Simulation summary

According to r2SCAN ΔSCF on r2SCAN+rVV10 geometries, a surface Ti atom (bonded to 5 O, and to O of the adsorbate; 1.3 Å below the adsorbate-free surface's top heavy atom; one of 2 alike) beside reacted HCOOH (split into CHO2 (on Ti) and H (on O)) on clean rutile TiO$_{2}$(110) (adsorbate coverage of 0.87 per nm²) (remark: other products may be lower; less sure for a transition metal in a compound) has a Ti 2p3/2 CLS in the initial-state approximation, relative to the substrate peak of 0.19 eV.